{"formula": "wurtzite magnesium oxide", "sg": "P6₃mc", "case": "+0.8% [112̄0] uniaxial strain", "xc": "PBEsol", "mean transverse strain [%]": -0.407}
{"formula": "Mn₃Fe₃GaBi", "sg": "P6̄m2", "case": "-2% [0001] uniaxial strain", "xc": "PBE", "mean transverse strain [%]": 0.589}